h-boron nitride, Al–N complex (Al_B–N_B), at the measured lattice, charge +1, spin 1/2, about C1 symmetry, nucleus: N with 1 N at 1.40 Å and 2 B at 1.47 to 1.52 Å, 1.4 Å from the atom with the most spin
functional: HSE06
¹⁴N Fermi contact hyperfine constant: 0.53 MHz
dipolar hyperfine coupling T of ¹⁴N (A∥ = A_iso + 2T): 5.55 MHz
quadrupolar coupling constant CQ for nitrogen-14: 5.67 MHz
ηQ: 0.27
spin-up minus spin-down electron count in the atom's Voronoi cell: 0.086 electrons
atomic s spin population ρs (PAW sphere): 0.001 electrons